Calculated properties

Crystal & Symmetry & System & Functional & Distance between Sr and its nearest neighbor P in the 0 charge state [Å] & Strontium displacement from the lattice site in the 0 charge state [Å] & Distance between Sr and its nearest neighbor P in the -1 charge state [Å] & Strontium displacement from the lattice site in the -1 charge state [Å] \\
\hline
InAl$_{3}$P$_{4}$ & P$\bar{4}$3m & Sr-for-Al substitution, alloy with an ordered atomic arrangement & DFT (r2SCAN) & 2.78 & 0.51 & 2.81 & 0.09 \\